Simulation summary

With SevenNet-l3i5 (machine-learned potential), we obtain for MnFe₂Co₈Ni in Cmm2, #35 a formation energy per atom of 0.09 eV per atom.
Calculations on TaWMo₂Se₈ in Pmm2, #25 ([100]–[001] shear strain: +3.38%) with DFT-LDA yield a computed bandgap of 0.00 eV.